{"formula": "BaPdZn2", "sg": "R-3m", "case": "(0001) biaxial strain, ε = +2.4%", "xc": "r2SCAN+SOC", "electronic DOS in a window of about ±0.2 eV centered on the Fermi energy [states/eV per atom]": 0.528, "average v_F [10⁵ m/s]": 5.424, "strain energy per atom [meV atom⁻¹]": 12.04, "average in-plane normal stress (+ tensile, − compressive) [GPa]": 3.264}
{"formula": "PbSi4C", "sg": "Imm2", "case": "-2.4% uniaxial strain along [010]", "xc": "optB88-vdW", "electronic DOS in a window of about ±0.2 eV centered on the Fermi energy [states/eV per atom]": 0.275, "strain energy per atom [meV atom⁻¹]": 4.800, "uniaxial normal stress (compression negative) [GPa]": -3.217}
{"formula": "MgLaRh4", "sg": "F-43m", "xc": "WC", "electronic DOS in a window of about ±0.2 eV centered on the Fermi energy [states/eV per atom]": 0.968}
{"formula": "Hf2MoPd", "sg": "P4/mmm", "xc": "hybrid DFT (HSE06)", "electronic DOS in a window of about ±0.2 eV centered on the Fermi energy [states/eV per atom]": 0.548, "average v_F [10⁵ m/s]": 4.834}
{"formula": "Y2Cu6B", "sg": "Fm-3m", "xc": "DFT (PBEsol)", "electronic DOS in a window of about ±0.2 eV centered on the Fermi energy [states/eV per atom]": 0.679}
{"formula": "BaPdNiAl", "sg": "R3m", "xc": "LDA (VWN)", "electronic DOS in a window of about ±0.2 eV centered on the Fermi energy [states/eV per atom]": 0.540, "average v_F [10⁵ m/s]": 4.359}
{"formula": "SrHfPt2", "sg": "P4/mmm", "xc": "r2SCAN+rVV10", "electronic DOS in a window of about ±0.2 eV centered on the Fermi energy [states/eV per atom]": 0.519, "average v_F [10⁵ m/s]": 5.375}
{"formula": "Ag5In", "sg": "P4/mmm", "xc": "r2SCAN+SOC", "electronic DOS in a window of about ±0.2 eV centered on the Fermi energy [states/eV per atom]": 0.280}
{"formula": "NiSnGe", "sg": "F-43m", "xc": "hybrid DFT (HSE06)", "electronic DOS in a window of about ±0.2 eV centered on the Fermi energy [states/eV per atom]": 0.297, "average v_F [10⁵ m/s]": 10.17}
{"formula": "LaAgBi2", "sg": "P4/nmm", "xc": "vdW-DF-cx", "electronic DOS in a window of about ±0.2 eV centered on the Fermi energy [states/eV per atom]": 0.329}
{"formula": "Nb2Pt", "sg": "I4/mcm", "case": "(001) biaxial strain, ε = -0.8%", "xc": "DFT (r2SCAN)", "electronic DOS in a window of about ±0.2 eV centered on the Fermi energy [states/eV per atom]": 0.872, "strain energy per atom [meV atom⁻¹]": 3.233, "average in-plane normal stress (+ tensile, − compressive) [GPa]": -3.604}
{"formula": "TaAl", "sg": "P2_1/m", "xc": "SCAN+rVV10", "electronic DOS in a window of about ±0.2 eV centered on the Fermi energy [states/eV per atom]": 0.453, "average v_F [10⁵ m/s]": 4.532}
{"formula": "MgYSn2", "sg": "P4/mmm", "xc": "SCAN", "electronic DOS in a window of about ±0.2 eV centered on the Fermi energy [states/eV per atom]": 0.436, "average v_F [10⁵ m/s]": 7.557}
{"formula": "ditantalum silicide", "sg": "I4/mcm", "xc": "DFT (PBEsol)", "electronic DOS in a window of about ±0.2 eV centered on the Fermi energy [states/eV per atom]": 0.558}
{"formula": "SrPdAuAg", "sg": "I-4m2", "xc": "hybrid DFT (HSE06)", "electronic DOS in a window of about ±0.2 eV centered on the Fermi energy [states/eV per atom]": 0.224, "average v_F [10⁵ m/s]": 9.924}
{"formula": "trigonal BaSi2", "sg": "P-3m1", "xc": "MS0", "electronic DOS in a window of about ±0.2 eV centered on the Fermi energy [states/eV per atom]": 0.199, "average v_F [10⁵ m/s]": 5.547}
{"formula": "In2Ga2N3Sb", "sg": "R3m", "case": "external pressure of 8 GPa", "xc": "HSE12", "electronic DOS in a window of about ±0.2 eV centered on the Fermi energy [states/eV per atom]": 0.069}
{"formula": "Mo3Ni2", "sg": "C2/m", "xc": "hybrid DFT (HSE06)", "electronic DOS in a window of about ±0.2 eV centered on the Fermi energy [states/eV per atom]": 0.386}
{"formula": "SrPtGa3", "sg": "I4mm", "xc": "vdW-DF2", "electronic DOS in a window of about ±0.2 eV centered on the Fermi energy [states/eV per atom]": 0.501}
{"formula": "Sc2Ru3Sn", "sg": "P-3m1", "xc": "DFT (PBEsol)", "electronic DOS in a window of about ±0.2 eV centered on the Fermi energy [states/eV per atom]": 0.760, "G_VRH [GPa]": 78.96, "isotropic Young's modulus in the Voigt–Reuss–Hill (VRH) scheme [GPa]": 206.3, "elastic constant C11 [GPa]": 276.7, "elastic constant C12 [GPa]": 126.6, "elastic constant C13 [GPa]": 122.5}
{"formula": "Ga2AlN2As", "sg": "Cm", "xc": "DFT (r2SCAN)", "electronic DOS in a window of about ±0.2 eV centered on the Fermi energy [states/eV per atom]": 0.023, "G_VRH [GPa]": 81.73, "isotropic Young's modulus in the Voigt–Reuss–Hill (VRH) scheme [GPa]": 204.6, "polycrystalline Poisson's ratio ν (Hill average)": 0.252, "Vickers hardness (empirical model) [GPa]": 12.34, "polycrystalline longitudinal sound velocity [km s⁻¹]": 6.834}
{"formula": "BaAgZnAl2", "sg": "Imm2", "xc": "BEEF-vdW", "electronic DOS in a window of about ±0.2 eV centered on the Fermi energy [states/eV per atom]": 0.620}
{"formula": "SrAu2", "sg": "Fd-3m", "xc": "WC", "electronic DOS in a window of about ±0.2 eV centered on the Fermi energy [states/eV per atom]": 0.668}
{"formula": "Ge3C", "sg": "P3m1", "case": "-2.4% biaxial strain in the (10-10) plane, other dimensions held", "xc": "r2SCAN+rVV10", "electronic DOS in a window of about ±0.2 eV centered on the Fermi energy [states/eV per atom]": 0.153, "average v_F [10⁵ m/s]": 4.200, "strain energy per atom [meV atom⁻¹]": 17.82, "average in-plane normal stress (+ tensile, − compressive) [GPa]": -7.237}
{"formula": "ZrZn3", "sg": "Pm-3m", "xc": "DFT (LDA)", "electronic DOS in a window of about ±0.2 eV centered on the Fermi energy [states/eV per atom]": 0.666, "average v_F [10⁵ m/s]": 4.263}
{"formula": "TiVCSi", "sg": "P-3m1", "xc": "DFT (PBEsol)", "electronic DOS in a window of about ±0.2 eV centered on the Fermi energy [states/eV per atom]": 0.407, "G_VRH [GPa]": 136.5, "isotropic Young's modulus in the Voigt–Reuss–Hill (VRH) scheme [GPa]": 332.7, "elastic constant C11 [GPa]": 337.4, "elastic constant C12 [GPa]": 96.00, "elastic constant C13 [GPa]": 138.4}
{"formula": "ScZr3Al2", "sg": "P-4m2", "case": "constrained to the ScZr3Sn2 lattice", "xc": "DFT (PBEsol)", "electronic DOS in a window of about ±0.2 eV centered on the Fermi energy [states/eV per atom]": 0.877, "direction-averaged ω_p [eV]": 2.703, "free-carrier plasma energy in the ab plane [eV]": 2.917, "c-axis Drude plasma frequency [eV]": 2.214, "⟨ρλ⟩ (orientational average) [10⁻¹⁶ Ω m²]": 19.12, "in-plane ρλ product [10⁻¹⁶ Ω m²]": 16.32}
{"formula": "V3Cr", "sg": "Fm-3m", "case": "constrained to the V3Mo lattice", "xc": "DFT (r2SCAN)", "remark": "doubtful: the cells may be in different spin or electronic states, so their differences needn't come from the stated change", "electronic DOS in a window of about ±0.2 eV centered on the Fermi energy [states/eV per atom]": 1.443, "average v_F [10⁵ m/s]": 3.383}
{"formula": "NiCuTe", "sg": "F-43m", "xc": "hybrid DFT (HSE06)", "electronic DOS in a window of about ±0.2 eV centered on the Fermi energy [states/eV per atom]": 0.391, "average v_F [10⁵ m/s]": 7.985}
{"formula": "Zr2AgGa", "sg": "P4/mmm", "xc": "DFT (r2SCAN)", "electronic DOS in a window of about ±0.2 eV centered on the Fermi energy [states/eV per atom]": 0.850, "average v_F [10⁵ m/s]": 3.835, "direction-averaged ω_p [eV]": 4.818, "free-carrier plasma energy in the ab plane [eV]": 5.423, "⟨ρλ⟩ (orientational average) [10⁻¹⁶ Ω m²]": 10.08, "in-plane ρλ product [10⁻¹⁶ Ω m²]": 7.681}
{"formula": "V6RuMo", "sg": "Amm2", "xc": "DFT (LDA)", "electronic DOS in a window of about ±0.2 eV centered on the Fermi energy [states/eV per atom]": 1.030}
{"formula": "Ca2Pd2In", "sg": "Immm", "case": "on the lattice of Ca2Pd2Ag", "xc": "optB88-vdW", "electronic DOS in a window of about ±0.2 eV centered on the Fermi energy [states/eV per atom]": 0.574}